{"formula": "reaction Mo(CH2CHCH2)Cp(CO)2* → Mo(CH2CHCH2)(CO)2* + (Cp)* on Mo(321) precovered with 6.6 CO per nm²", "case": "surface cell area 1.67 nm²", "xc": "harmonic transition-state theory on RPBE//rev-vdW-DF2", "remark": "the barrier may be far too high, as the path may not begin at the reactant's lowest pose; the path may rise further; any barrier to entering the layer is left out; only an estimate, as no saddle converged; may be too fast, as any rise to the separated fragments isn't counted", "log10(reaction probability per collision from the gas) at 300 °C, site blocking by the layer ignored": -29.2}
{"formula": "reaction Ru(chd)(CO)3* → Ru(cyclo[CH2CHCHCHCHCH])(CO)3* + H* on Ru(10-15) precovered with 5.9 O per nm²", "case": "1.69 nm² cell, chd: 1,3-cyclohexadiene", "xc": "harmonic transition-state theory on optB88-vdW//rev-vdW-DF2", "remark": "the same calculation in rev-vdW-DF2 missed its lab check on clean surfaces' barriers; the layer rearranges into a higher form than its reference, and a lower one may exist; the search may have missed a lower arrangement of the layer; may be too fast, as any rise to the separated fragments isn't counted", "log10(reaction probability per collision from the gas) at 300 °C, site blocking by the layer ignored": 0.0}